r2SCAN gives Ti at the Σ9 (114)[1-10] symmetric tilt grain boundary in fcc Rh (substituting for Rh 1.1 Å from the boundary plane, one solute atom per 1.23 nm²) (remark: this method missed its lab check) a segregation energy relative to a substitutional site in bulk Rh (negative = favorable segregation) of -0.25 eV.
RPBE gives interfacial Ni at coincident Rh(111)/Ti(0001) (solute coverage 1 atom per 1.00 nm², 16:13 coincidence cell, 13.9° rotation, Ti strained 1.6% and 1.6%) (remark: not checked against measurements; an idealized interface, with no sites tried inside the Ti; a lower structure may exist) an energy change on moving the solute from a substitutional site in bulk Rh to the most stable segregation site of -0.15 eV.
PBEsol gives Ti segregated to the coincidence interface between Rh(111) and N-terminated wurtzite AlN(000-1) (areal solute density 1/0.75 nm⁻², commensurate 4:3 surface cells, θ = 30°, ε(AlN) = -0.1%, -0.1%) (remark: not checked against measurements; an idealized interface, with no sites tried inside the AlN) an energy change on moving the solute from a substitutional site in bulk Rh to the most stable segregation site of -1.12 eV.